According to RPBE//r2SCAN+rVV10, the etch step (*Ge)2(*SiH)GeH + HF(g) → (*Ge)2GeHF + *SiH2 (HF breaking the Ge-Si dimer bond) on Si0.5Ge0.5(100)(2×1) with one H per dimer atom (surface area of 1.22 nm² per cell) (remark: r2SCAN+rVV10 missed its lab check on barriers; one random arrangement of the alloy) has an activation barrier (from the adsorbed state) of 1.45 eV, a transition-state energy (relative to the separated reactants) of 1.49 eV, a reverse barrier of 1.61 eV and an overall barrier (largest rise from any state to a later one) of 1.49 eV. At the r2SCAN+rVV10 level, the reaction O-H* + butanal → O-(butanal·H)* on methyl-functionalized amorphous SiO2 (model of SiOCH) with 2.8 Si-CH3/nm² and 1.4 OH/nm² (A = 1.45 nm² per cell) (remark: this method missed its lab check on barriers; one patch of a glass that a learned potential made; the slab may have a lower form) shows an activation barrier (from the adsorbed state) of 1.69 eV and a transition-state energy (relative to the separated reactants) of 0.85 eV. According to RPBE//r2SCAN+rVV10, the etch step (*Si)SiH2F + H2O(g) → *SiH + SiH2F(OH)(g) (H2O breaking the last Si-Si back bond) on Si(111):H (1 H per top Si) (simulation cell of 1.15 nm²) (remark: r2SCAN+rVV10 missed its lab check on barriers) has an activation barrier (from the adsorbed state) of 1.20 eV, a transition-state energy (relative to the separated reactants) of 1.27 eV, a reverse barrier (from the adsorbed products) of 2.10 eV and an overall barrier (largest rise from any state to a later one, desorption included) of 1.27 eV. According to rev-vdW-DF2//r2SCAN+rVV10, the reaction O-H* + CoCp2 → O-Co(C5H5)* + CpH (CoCp2 = bis(cyclopentadienyl)cobalt) on amorphous Al2O3 surface with an OH density of 7.2 nm⁻² (A = 1.11 nm² per cell) (remark: r2SCAN+rVV10 missed its lab check on barriers; a spin crossing wasn't calculated; one patch of a glass that a learned potential made; the slab has a lower form) has an activation barrier (from the adsorbed state) of 1.34 eV and a transition-state energy (relative to the separated reactants) of 0.57 eV. At the HSE06-D3(BJ)//r2SCAN+rVV10 level, the reaction GaCH3(g) + H* → GaH(CH3)* (insertion in a surface bond) at a surface Al atom on H-covered AlN(0001) (H on three top atoms in four, 1.00 nm² cell) (remark: not checked against measurements; the saddle may be that of another motion) shows an activation barrier (from the adsorbed state) of 1.49 eV and a transition-state energy (relative to the separated reactants) of -1.50 eV. According to r2SCAN+rVV10, the reaction Hf(OtBu)4 → Hf(OtBu)3* + OtBu* (Hf(OtBu)4 = tetrakis(tert-butoxo)hafnium) on m-ZrO2(-111) hydroxylated with 4.5 bridging OH nm⁻² (A = 1.33 nm² per cell) (remark: this method missed its lab check on barriers; a lower path may exist; crowded by its periodic images; includes a rearrangement of the surface; the saddle may be that of another motion) has an activation barrier (from the adsorbed state) of 1.04 eV. At the r2SCAN+rVV10 level, the reaction SiH4(g) + NH2* → NH(SiH3)* + H2(g) (exchange with a surface group; the two bonds swap partners) at a surface Ga atom on H/GaN(0001), with the reaction site excluded from the H coverage (θ(H) = 3/4, H adsorbed on a neighbouring Ga atom, in-plane cell area 1.05 nm²) (remark: not checked against measurements; a higher saddle may lie on the way; the saddle covers only a later part of the step; the surface rearranged as it relaxed) shows an activation barrier (from the start of the path) of 1.23 eV, a transition-state energy (relative to the separated reactants) of -0.45 eV and a reverse barrier (from the adsorbed products) of 0.37 eV. At the r2SCAN+rVV10 level, the reaction HfCp(NMe2)3 → C11H22HfN3* + H* (by C-H scission; HfCp(NMe2)3 = (cyclopentadienyl)tris(dimethylamido)hafnium) at a full inhibitor layer of CF3COOH (bound by CF3COOH → C2O2F3* + ½ H2; 6.3 per nm²) on pristine Ru(0001) (A = 1.57 nm² per cell) (remark: not checked against measurements; from a constrained structure, not a true saddle; the adsorbed precursor is ionized, so this holds only at about one per cell; the inhibitors move aside, over an unknown barrier) shows an activation barrier (from the adsorbed state) of 4.90 eV. According to RPBE//r2SCAN+rVV10, the etch step *OH + *OH → *O + H2O(g) (H2O forming from OH and a neighbouring OH; once the site has reacted with 2 HCl) on adsorbate-free amorphous HfO2 (surface area of 1.19 nm² per cell) (remark: not checked against measurements; one patch of a glass that a learned potential made; the initial surface may have a lower form) has an activation barrier of 1.22 eV and a reverse barrier (from the adsorbed products) of 0.38 eV. At the RPBE//r2SCAN+rVV10 level, the reaction C2H5* → H* + C2H4(g) (β-hydride elimination; the group's β H atom goes to a surface As atom that is bonded to its site) at two bonded surface atoms (Al-C2H5 and bare As) on otherwise clean AlAs(110) (1.36 nm² cell) (remark: not checked against measurements) shows an activation barrier of 1.49 eV, a reverse barrier (from the adsorbed products) of 0.43 eV and an overall barrier (largest rise from any state to a later one, desorption included) of 1.49 eV. At the HSE06-D3(BJ)//r2SCAN+rVV10 level, the ligand transfer F* + BCl3 → Cl* + BFCl2, which hands Cl to a top La atom (originally bonded to 9 F) on LaF3(0001) surface (surface area of 1.33 nm² per cell) (remark: r2SCAN+rVV10 missed its lab check on barriers) shows an activation barrier (from the adsorbed state) of 0.43 eV, a transition-state energy (relative to the separated reactants) of -0.99 eV, a reverse barrier (from the adsorbed products) of 0.32 eV and an overall barrier (largest rise from any state to a later one, desorption included) of 0.58 eV. At the r2SCAN+rVV10 level, the reaction SiH4(g) + Cl* → SiH3* + HCl(g) (exchange with a surface group; the two bonds swap partners) at a surface Ge atom on chlorine-covered germanium (111) surface (A = 1.25 nm² per surface cell) (remark: not checked against measurements) shows an activation barrier (from the adsorbed state) of 2.41 eV, a transition-state energy (relative to the separated reactants) of 2.28 eV, a reverse barrier (from the adsorbed products) of 2.31 eV and an overall barrier (largest rise from any state to a later one, desorption included) of 2.41 eV. At the optB88-vdW//r2SCAN+rVV10 level, the reaction Mo(MeCp)(CO)2(NO) → Mo(MeCp)(CO)2* + NO* (Mo(MeCp)(CO)2(NO) = dicarbonyl(methylcyclopentadienyl)(nitrosyl)molybdenum) on clean TiSi2(001) with the C54 structure (A = 1.57 nm² per cell) (remark: r2SCAN+rVV10 missed its lab check on barriers; from a constrained structure, not a true saddle; the adsorbed molecule has a nearly broken bond; the slab has a lower form) shows an activation barrier (from the adsorbed state) of 0.24 eV. At the optB88-vdW//r2SCAN+rVV10 level, the reaction H2 → H* + H* (with one H going to the surface's N) on TiN (100), bare (A = 1.16 nm² per cell) (remark: r2SCAN+rVV10 missed its lab check on barriers) shows an activation barrier (from the adsorbed state) of 0.95 eV and a transition-state energy (relative to the separated reactants) of 0.82 eV. At the r2SCAN+rVV10 level, the reaction B-O + NH3 → B-NH2 + H-O of one molecule with one B-O bond in borosilicate glass with four B to 15 Si (modelled as Si30B8O72) (at the bond with the lowest transition state found) (remark: barely checked against measurements; the glass is a bond-switching model; probably about 0.2 eV too low, to judge by coupled cluster on molecules) shows an activation barrier (from the molecule's lowest state beside the bond) of 1.35 eV. At the ωB97M-V//r2SCAN+rVV10 level, the reaction N-H* + SiPh(OMe)3 → N-SiPh(OMe)2* + MeOH (SiPh(OMe)3 = trimethoxy(phenyl)silane) on amorphous Si3N4 with surface densities of 4.3 NH2 and 4.3 NH per nm² (A = 1.16 nm² per cell) (remark: r2SCAN+rVV10 missed its lab check on barriers; its edge-sharing tetrahedra may be unusually reactive; one patch of a glass that a learned potential made; the adsorbed and transition states count from slightly different forms of the surface; the slab has a lower form) shows an activation barrier (from the adsorbed state) of 1.45 eV.